[r2SCAN ΔSCF on r2SCAN+rVV10 geometries] a-SiO₂ functionalized with OH at 4.1 groups/nm², C atom (in C6H16HfN2; bonded to 2 H, N and C; one of 2 alike) of the adsorbed product of the step O-H* + O-Hf(NEtMe)3* → (O)2Hf(NEtMe)2* + HNEtMe (earlier: Hf(NEtMe)4 binds at O-H and loses NEtMe as HNEtMe), surface coverage 0.69 nm⁻² (remark: not checked against measurements; one small patch, and a learned potential made the glass; the surface is metastable, as it has a lower form; the product may have lower forms): core-level C 1s binding-energy shift (relative to C bonded to 2 H, N and C in gaseous Hf(NEtMe)4) = 0.20 eV, initial-state part of the C 1s shift (relative to C bonded to 2 H, N and C in gaseous Hf(NEtMe)4) = 0.62 eV, final-state (screening) part of the C 1s shift (relative to C bonded to 2 H, N and C in gaseous Hf(NEtMe)4) = -0.42 eV